HSE predicts that a Be–P defect pair (Be_Ga–P_N) in gallium nitride (charge 0, spin 1/2, about Cs symmetry, nucleus: Ga with 3 N at 1.92 to 1.94 Å and 1 P at 2.24 Å, 2.24 Å from the atom with the most spin, mean of 2 alike) (remark: the isotropic part lacks core polarization) has a principal value of A(⁶⁹Ga) closest to zero of -29.8 MHz, a middle principal value of A(⁶⁹Ga) by magnitude of -43.0 MHz and a largest-magnitude principal value of the ⁶⁹Ga hyperfine tensor of -44.3 MHz.